| compound | symmetry | system | functional | remark | result |
|---|---|---|---|---|---|
| gas-phase dissociative electron attachment e⁻ + SiF2(OMe) → SiF2 + OCH3⁻ | - | - | r²SCAN-D4//ωB97X-D3(BJ) | not checked against measurements | thermochemical threshold at 0 K 1.59 eV |
| gaseous Pd(CO)2⁻ | - | doublet, anion of: dicarbonylpalladium | ωB97X-D3(BJ) | - | distance from central Pd to ligand C 1.904 Å; C–Pd–C interatomic angle 180 ° |
| decomposition of adsorbed Ir(C2H4)2 to adsorbed Ir(C2H4) and adsorbed C2H4 on the Ir(111) surface | - | - | rev-vdW-DF2 | this method puts whole depositions too far uphill | energy change of the surface reaction, each species adsorbed on its own -0.24 eV |
| N dopant at the O site of amorphous In-Zn-O with cation ratio In:Zn = 1:3 | - | Fermi level at the conduction band minimum, against ½N2 and ½O2 | HISS | a learned potential made the glass; not checked against measurements, and a related check on crystals missed | root-mean-square deviation of the formation energy from its site average, charge +1 0.52 eV; root-mean-square deviation of the formation energy from its site average, charge -1 0.27 eV |
| threefold-coordinated Si atom with one dangling bond and three C neighbours, near the interface between SiO2 and the polar (0001) and (000-1) faces of 4H-SiC (model no. 3) | - | 0.6 Å into the 4H-SiC from interface 1, the Si face, (0001), of 4H-SiC against SiO2, total charge +1, reaction: Si-H + H in a bond of the channel → bare Si + H2 | r²SCAN + transition-state theory with a kT/h prefactor | one path at one site in one model; the same calculation in HSE06 missed its lab check | log₁₀ of the forward reaction rate (s⁻¹) including zero-point energy at 125 °C -0.2; log₁₀ of the forward reaction rate (s⁻¹) including zero-point energy at 400 °C 5.4; log10 k_−1 (k_−1 in s⁻¹, reverse step, ZPE-corrected) at 125 °C -0.6; log10 k_−1 (k_−1 in s⁻¹, reverse step, ZPE-corrected) at 400 °C 5.1 |
| the Cu vacancy on Al/Cu-terminated C2/m CuAl(20-1) | - | ideal cut, cell with β = 125° | DFT (r2SCAN) | not checked against measurements; a lower path may exist; a lower form of the defect may exist; another, rearranged cut of this plane is lower; this ideal face wouldn't be stable in equilibrium | ν0 across [0-10] from the Vineyard formula 130 THz; TS imaginary frequency, magnitude, across [0-10] 1.7 THz |
| a-SiO2 (4.1 OH/nm²) | - | reaction [C2H3O2]* + Ti(NMe2)4 → NMe2* + [C2H3O2]Ti(NMe2)3 (Ti(NMe2)4 = tetrakis(dimethylamido)titanium) at a full inhibitor layer of acetic acid (bound by AcOH + OH* → C2H3O2* + H2O; 3.4 per nm²), less one molecule per cell,, 1.45 nm² cell | rev-vdW-DF2//r²SCAN+rVV10 | not checked against measurements; one patch of a glass that a learned potential made; the separated products may be too high; the slab has a lower form | reaction energy from the separated reactants to the separated products -0.41 eV |
| the gas-phase dissociative electron attachment e⁻ + Ta(O)Me → TaMe + O⁻ | - | - | r²SCAN-D4//ωB97X-D3(BJ) | not checked against measurements | thermochemical threshold at 0 K 6.90 eV |
| aqueous Si-N scission with F⁻ as the etching species (Si(CH3)(NH2)2-NHSiH3 cluster for SiCN) | - | 3 further explicit waters, etchant at 1 mol/L, associative path | DLPNO-CCSD(T)/CBS//B3LYP-D4 plus ωB97M-V/SMD solvation | this method missed its lab check; in ωB97M-V/SMD it lies below a neighboring minimum, so is no barrier from that side | Gibbs free energy of TS3 (Si-N bond cleavage) relative to the separated reactants at 25 °C 79.3 kJ mol⁻¹ |
| NO⁻ + Cl dissociation channel of gas-phase ClNO⁻ (a loose complex of fragments) | - | - | ωB97M-V//ωB97X-D3(BJ) | not checked against measurements | energy change on dissociation at 0 K 3.66 eV |
| wurtzite CdS | P6_3mc | W substituting for Cd | hybrid DFT (HSE06) | a further charge may be stable | lowest stable charge state 0.00 e |
| a-GaZnO (Ga:Zn = 1:1) | - | Ga atom (bonded to 4 O; 2.46 Å from the defect) at interstitial H (charge -1; as H on metal; nearest metals Zn at 1.7 Å, Zn at 1.8 Å, Ga at 2.5 Å, Zn at 3.1 Å and Ga at 3.3 Å) | LAK on r²SCAN geometries | such values missed their lab check; a learned potential made the glass; usually not the lowest form at this charge | ⁷¹Ga NMR quadrupolar coupling parameter C_Q 11.4 MHz |